Calculated properties

We ran SCAN on wurtzite magnesium telluride ((11-20) biaxial strain, ε∥ = +2%, ε⊥ = 0) and found that its energy relative to the unstrained cell is 6.871 meV/atom and its mean in-plane stress, positive in tension is 1.607 GPa.

When ordered Hf0.75Zr0.25O2 (#25) (-2.4% isotropic strain within the (100) plane) is calculated with MACE-MPA-0 (machine-learned potential), the energy relative to the unstrained cell is 10.64 meV/atom and the mean in-plane stress, positive in tension is -6.526 GPa.

When Sr2NiMoO6 (Fm-3m) (-2% biaxial strain in the (001) plane) is calculated with PET-OMat-S (machine-learned potential), the energy relative to the unstrained cell is 8.239 meV/atom and the mean in-plane stress, positive in tension is -5.383 GPa.

We ran GFN1-xTB (tight binding) on ordered Sn0.25Si0.75 (#42) (ε_[001] = +3%, uniaxial) and found that its energy relative to the unstrained cell is 4.823 meV/atom and its uniaxial stress, positive in tension is 2.045 GPa.

When AgLiO6Ta2 (#146) (-3% isotropic strain within the (0001) plane) is calculated with MACE-MPA-0 (machine-learned potential), the energy relative to the unstrained cell is 16.60 meV/atom and the mean in-plane stress, positive in tension is -7.841 GPa.

When CoFeNi (#156) (ε_[0001] = -1.5%, uniaxial) is calculated with SevenNet-l3i5 (machine-learned potential), the energy relative to the unstrained cell is 2.561 meV/atom and the uniaxial stress, positive in tension is -4.818 GPa.

We ran PBEsol on CdMg2Se4Zn (#123) (-0.75% isotropic strain within the (110) plane) and found that its energy relative to the unstrained cell is 0.938 meV/atom and its mean in-plane stress, positive in tension is -1.012 GPa.

When Ge6Se7Sn2Te (#6) (-1.5% isotropic strain within the (001) plane) is calculated with PBEsol (remark: doubtful: it relaxed to a cell whose proportions differ from the given one's by over 8%), the energy relative to the unstrained cell is 3.911 meV/atom and the mean in-plane stress, positive in tension is -1.713 GPa.

We ran PET-OMat-S (machine-learned potential) on GeSi7 (P-43m) (-0.75% biaxial strain in the (001) plane) and found that its energy relative to the unstrained cell is 1.115 meV/atom and its mean in-plane stress, positive in tension is -1.179 GPa.

When CoFe3Ni8 (#47) (-3.6% isotropic strain within the (001) plane) is calculated with MEAM (force field), the energy relative to the unstrained cell is 29.07 meV/atom and the mean in-plane stress, positive in tension is -12.14 GPa.

We ran rigid-ion Morse (force field) on manganese aluminate spinel (-0.8% isotropic strain within the (001) plane) and found that its energy relative to the unstrained cell is 0.613 meV/atom and its mean in-plane stress, positive in tension is -1.293 GPa.

When MoPTi (#31) (-1.2% isotropic strain within the (001) plane) is calculated with PET-MAD-S 1.6 (machine-learned potential), the energy relative to the unstrained cell is 4.671 meV/atom and the mean in-plane stress, positive in tension is -4.433 GPa.